Crystal; Space group; Method; Remark; V/N [Å³ per atom]
Mo3PbO8; Immm, orthorhombic; PBEsol; doubtful; 12.3